1. monoclinic NiCoFe4 [Pm], shear strain of +6.75% between the [100] and [010] directions: DFT (PBE) density of states within about 0.2 eV of the Fermi energy 0.906 states/eV per atom, spin polarization near the Fermi level -39.48 %, highest spin magnetic moment among all atomic sites 2.542 μ_B